* amorphous HfO2 slab bearing 6.7 OH per square nanometer of surface, band of the bend of OH bonded to two Hf (mixed with the Hf-O stretch of OH bonded to two Hf; the 5th highest in wavenumber of 5 such; 5 modes per cell) at the reacting site after the step O-H* + O-HfCl3* → (O)2HfCl2* + HCl (earlier: HfCl4 binds at O-H and loses Cl as HCl), 1.2 nm² cell: PBEsol (remark: not checked against measurements; one small patch, and a learned potential made the glass; the product may have lower forms) infrared intensity (per cell, field normal to the surface) 110 km/mol
* N-doped amorphous Ga-Zn-O (one N_O, Ga:Zn = 1:2), mean over 5 sites with 1 Ga + 3 Zn around the replaced O: HSE06 (remark: a learned potential made the glass; not checked against measurements, and a related check on crystals missed) transition level above valence band (+1/-1) 1.40 eV
* OH on Sb's site in free-standing monolayer antimonene (buckled honeycomb): dielectric-dependent range-separated hybrid r2SCAN (remark: such values missed their lab check) transition level above valence band (+1/0) 0.26 eV, transition level below conduction band (+1/0) 2.27 eV, transition level relative to the vacuum level (+1/0) -5.37 eV, transition level above valence band (0/-1) 1.76 eV, transition level below conduction band (0/-1) 0.76 eV, transition level relative to the vacuum level (0/-1) -3.86 eV
* hydroxylated monoclinic ZrO2(-111), with 4.5 bridging OH per nm², surface Zr atom (bonded to 6 O, and to Cl of the adsorbate; 1.5 Å below the adsorbate-free surface's top heavy atom) beside reacted SOCl2 (split into OS (on O and Zr), HCl (with H from the slab, on Zr) and Cl (on Zr)), coverage 0.75 per nm²: r2SCAN ΔSCF on r2SCAN+rVV10 geometries (remark: its lab check passed, but had no case like this; its calibration, in a metal, may not carry over; other products may be lower; less sure for a transition metal in a compound) core-level Zr 3d5/2 binding energy (from the vacuum level of the adsorbate-free surface, calibrated to one measured line) 186.26 eV
* Sn_Ni in a-Ni50Ta50, mean over sites: RPBE on r2SCAN geometries (remark: not checked against measurements; a learned potential made the glass; only 2 sites gave a value; sites were chosen for an easy hop of the host's atom) binding energy to a neighbouring Ni vacancy (positive if they attract) 0.34 eV
* NH3(a) → NH2(a) + H(a) on the Ir(111) surface with a preadsorbed oxygen density of 9.7 atoms/nm², 1.03 nm² cell: rev-vdW-DF2 (remark: the barrier may be too high, as the path starts above the reactants' lowest state; the layer rearranges into a higher form than its reference, and a lower one may exist; the search may have missed a lower arrangement of the layer) N-H distance in the transition state (breaking bond) 1.82 Å, magnitude of the transition state's imaginary frequency (rigid slab) 282 cm-1, net Bader charge on the adsorbate in the transition state -0.06 e, zero-point correction to the forward barrier -0.21 eV
* amorphous In-Ga-Zn oxide (In:Ga:Zn = 3:2:1), O atom (bonded to 2 In, 1 Ga and 1 Zn at 1.82 to 2.52 Å), defect-free, quenched sample 7: HSE06 on r2SCAN geometries (remark: such values missed their lab check; a learned potential made the glass) quadrupole coupling C_Q of ¹⁷O -3.10 MHz
* aqueous-phase scission of the zirconium–oxygen bond in Zr(OH)F2-OZr(OH)3 (a molecular model for ZrO2) by HCl, 3 further explicit waters, etchant at 1 mol/L, its parts already together, a path on which the metal first binds the new group: LC-ωPBE-D3(BJ)/SMD//B3LYP-D4 (remark: this method missed its lab check; includes the metal's uptake of water; the metal may hold too few waters; forms with a further bridge, which can be much lower, were left out) Gibbs energy of the reactant complex relative to the separated reactants (25 °C) -100.6 kJ/mol, Gibbs energy of the first transition state relative to the separated reactants (Zr-Cl forms, 25 °C) -86.6 kJ/mol, Gibbs energy of the intermediate relative to the separated reactants (with the bond whole and a new group other than water on the metal, 25 °C) -129.5 kJ/mol, Gibbs energy of the second transition state relative to the separated reactants (Zr-O breaks, 25 °C) -75.5 kJ/mol, Gibbs energy of the product complex relative to the separated reactants (25 °C) -92.3 kJ/mol
* near-interface V_O, amorphous SiO2 on 1L MoS2, 7.3 Å into the amorphous SiO2 from interface 2, at a site bonded to 2 Si: HSE06+D3(BJ) (remark: one site in one model) net spin moment (charge state +2) 0.00 μB, shortest distance across the vacancy, Si-Si (charge state +2) 4.93 Å
* one additional O atom incorporated in an amorphous Cu50Ta50 matrix, in one cell, at the most stable site, with nearby atoms Ta 2.12, Ta 2.15, Ta 2.17, Ta 2.24, Ta 2.25, Ta 2.31 Å away, without zero-point energy: r2SCAN (remark: not checked against measurements; a learned potential made the glass) solution energy at the most stable site (per atom, from triplet O2 gas) -4.16 eV
* gaseous S2F10, name: disulfur decafluoride: binary-encounter-Bethe (BEB) theory on G0W0 levels//ωB97X-D3(BJ) (remark: not checked against measurements) total electron-impact ionization cross section at 200 eV 15.2 Å², total electron-impact ionization cross section at 500 eV 10.2 Å², total electron-impact ionization cross section at 1000 eV 6.56 Å²
* α-GaN, palladium on the gallium site (Pd_Ga), charge -1, spin 1, about Cs symmetry, nucleus: Ga with 4 N at 1.91 to 1.95 Å, 3.19 Å from the atom with the most spin: PBEsol on HSE06 geometries (remark: the isotropic part lacks core polarization) isotropic ⁶⁹Ga hyperfine coupling a -6.92 MHz, axial ⁶⁹Ga hyperfine coupling b (A∥ = a + 2b) 1.24 MHz
* otherwise bare AlN(10-10), reaction H* + H* → H2(g) (recombinative desorption) at two top atoms that face each other across a trough (Al-H and N-H), 1.23 nm² cell: rev-vdW-DF2//r2SCAN+rVV10 (remark: r2SCAN+rVV10 missed its lab check on barriers) activation barrier 1.07 eV, reverse barrier (from the adsorbed products) 0.02 eV, overall barrier (largest rise from any state to a later one, desorption included) 1.26 eV
* 4H-SiC (P63mc) with Be on 1.56% of the C sites (7.6×10²⁰ cm⁻³), periodic array of neutral dopants, site beside 4 Si (quasi-cubic), at the undoped r2SCAN lattice, site symmetry 3m, no spin-orbit coupling: TASK on r2SCAN geometries (remark: not checked against measurements; another form is close in energy, and other methods may prefer it; the valence band edge is ill-defined) calculated mean energy of the lowest minority-spin impurity band in the gap (above the valence band edge) 0.94 eV, calculated bottom of the lowest minority-spin impurity band in the gap (above the valence band edge) 0.82 eV, calculated top of the lowest minority-spin impurity band in the gap (above the valence band edge) 1.09 eV, filling of the lowest minority-spin impurity band in the gap 100 %, share on Be of the lowest minority-spin impurity band in the gap 27 %, share on Be's neighbors of the lowest minority-spin impurity band in the gap 30 %
* transition state of the gas-phase abstraction Co(Me-amd)2 + OH → Co(CH3NC(CH2)NCH3)(Me-amd) + H2O, quintet path; Me-amd: N,N'-dimethylacetamidinate: ωB97X-D3(BJ) C-H distance (breaking bond) 1.48 Å, C-H Mayer bond order (breaking bond) 0.44, O-H distance (forming bond) 1.17 Å, O-H Mayer bond order (forming bond) 0.53
* S on O's site near the interface of amorphous HfO2 on monolayer WS2, 1.3 Å into the amorphous HfO2 from interface 1, at a site bonded to 3 Hf: HSE06+D3(BJ) (remark: one site in one model; includes a wider rearrangement of the stack; this method missed its lab check; includes rebonding) mass-weighted displacement ΔQ between the charge states (+2/0) 11.7 amu^½ Å
* clean (110) facet of RuO2, ordered monolayer of the phosphonic acid C6H7O3P (R-PO(OH)2 → RPO3H* + H*, R = phenyl, H* on a surface anion), 2.55 molecules per nm², 1 per cell: rev-vdW-DF2 (remark: this kind of calculation missed its lab check; r2SCAN+rVV10's magnetism here may be an artefact; such changes were mostly too negative; without spin, though the layer may be magnetic) change in work function on coating -1.08 eV
* luzonite AlGa3As4, chlorine in an interstitial position (Cl_i), an ordered alloy, in the growth that favours it most, with chemical potentials relative to the elements of -1.96 eV for Cl: r2SCAN with HSE06 band edges (remark: a lower state may be missing; not checked against measurements) formation energy with Fermi level at valence band top (charge +1) 2.88 eV, formation energy with Fermi level at valence band top (charge 0) 4.08 eV, formation energy with Fermi level at valence band top (charge -1) 4.81 eV, formation energy with Fermi level in mid gap 3.71 eV
* cubic Y2O3, tin on the yttrium site (Sn_Y), charge -2, spin 1/2, on the Y site with 6 O at a mean 2.28 Å, about C3 symmetry, nucleus: O with 3 Y at 2.18 to 2.29 Å and 1 Sn at 2.39 Å, 2.39 Å from the atom with the most spin, mean of 3 alike: r2SCAN on HSE06 geometries (remark: this charge is never the stable one; in a test radical the isotropic part was over 25% off the all-electron value) isotropic ¹⁷O hyperfine coupling a -1.67 MHz, axial ¹⁷O hyperfine coupling b (A∥ = a + 2b) -3.72 MHz
* hydroxylated wurtzite ZnO(0001) surface with 5.6 OH per nm² in bridge sites, C atom (in C5H15N2Sn; bonded to 3 H and N; one of 4 alike) of the adsorbed product of the step O-H* + SnMe(NMe2)3 → O-SnMe(NMe2)2* + HNMe2, coverage 0.92 per nm²: r2SCAN+rVV10 (remark: the slab has an unscreened polarization field; the product may have lower forms) shortest bond length C-H 1.09 Å, longest bond length C-H 1.11 Å, bond length C-N 1.45 Å, height above the adsorbate-free surface's top heavy atom 3.9 Å
* Ni(tmeda)Cl2 adsorbed on Ni/Si-terminated NiSi(111) precovered with 3.9 I per nm², 1.54 nm² cell, tmeda: tetramethylethylenediamine: rev-vdW-DF2 (remark: this method missed its lab check on clean surfaces; it may split as it lands; it binds differently on the clean surface) change in adsorption energy from the clean surface (positive if weaker) 0.64 eV
* gaseous CuF(dmap), name: (1-dimethylamino-2-propoxo)fluorocopper: binary-encounter-Bethe (BEB) theory on G0W0 levels//ωB97X-D3(BJ) (remark: not checked against measurements) total electron-impact ionization cross section at 70 eV 20.6 Å², total electron-impact ionization cross section at 100 eV 21.1 Å², total electron-impact ionization cross section at 200 eV 18.4 Å², total electron-impact ionization cross section at 500 eV 11.8 Å², total electron-impact ionization cross section at 1000 eV 7.44 Å²
* interstitial O near the a-HfO2/a-Al2O3 interface, 3.1 Å into the amorphous HfO2 from interface 1, bonded to 2 Hf + 1 O at charge +2, bonded to 3 Hf at charge -2, Fermi level at the VBM of amorphous HfO2, against O2 molecules: HISS (remark: one site in one model; includes a wider rearrangement of the stack; not checked against measurements) formation energy (charge -2) 4.69 eV
* As_Ga close to the Al2O3–In0.5Ga0.5As(001) interface, In0.5Ga0.5As As-terminated, 5.4 Å into the In0.5Ga0.5As from interface 2, the lower As-terminated (001) face of In0.5Ga0.5As against Al2O3, at a site bonded to 4 As: TASK (remark: one site in one model; the same calculation in HSE06 missed its lab check) transition level above valence band of In0.5Ga0.5As (+1/0) 0.20 eV